compound & space group & system & theory & remark & result \\
\hline
Al2Y6N & Fm-3m & (111) facet, 21.9 Å film & SCAN+rVV10 & - & average DOS within approximately ±0.2 eV of the Fermi level 0.868 states/eV per atom \\
RhTa2Zr2 & I4/mmm & (110) facet, 7.0 Å film & r2SCAN+D3(BJ)+SOC & - & electron work function 4.2 eV \\
Zn4CdS4Se & I-4m2 & Se-site I (I_{Se}), 1 in 5 & HSE06 & doubtful: it includes the strain energy of another functional's geometry & substitution energy 2.4 eV \\
V2Cu2MgO8 & C2/m & - & LDA & not the ground state & average DOS within approximately ±0.4 eV of the Fermi level 0.381 states/eV per atom; maximum local spin moment 0.000 μ_B \\
HfZrO4 & I41/amd & - & GW (G0W0 from r2SCAN) & - & theoretical max. energy gap near EF 5.092 eV; theoretical gap between the highest occupied and lowest unoccupied levels 5.092 eV \\
Mo2Ti3C5 & C2/m & - & r2SCAN & - & D_calc 6.483 g/cm³; nearest-neighbor distance averaged over all atoms 2.145 Å; lattice parameter along the a axis 9.666 Å; b 4.326 Å; cell parameter along the c axis 6.832 Å; conventional unit-cell parameter β 134.8 degrees \\
TaAsO5 & P4/n & (100) facet, 6.6 Å film & r2SCAN+D3(BJ) & - & surface energy γ 1.2 J/m2 \\
AgZrHf & I4mm & (110) facet, 6.8 Å film & r2SCAN+SOC & doubtful: it includes the strain energy of another functional's geometry & surface energy γ 2.0 J/m2 \\
alpha-MoB2 & P6/mmm & Mo-site Lu (Lu_{Mo}), 12.5% Lu & HSE06 & - & average DOS within approximately ±0.4 eV of the Fermi level 0.342 states/eV per atom \\
reidite (ZrSiO4) & - & O-site Br (Br_{O}), 1 in 16 & r2SCAN & - & M_tot per cell 1 μ_B; maximum local spin moment 0.395 μ_B \\
ordered Hf0.6Ti0.4Se2 & P-3m1 & Se-site N (N_{Se}) (site 3 of 5), 1 in 30 & r2SCAN+D3(BJ) & - & lattice parameter along the a axis 3.655 Å; cell parameter along the c axis 30.46 Å; mean distance between the dopant and its 3 nearest neighbours 2.033 Å; change in average atomic volume -1.763 % \\
Rh3NbTi2 & P4/mmm & (110) facet, 6.2 Å film & rMS-RPBEl & - & electron work function 4.1 eV \\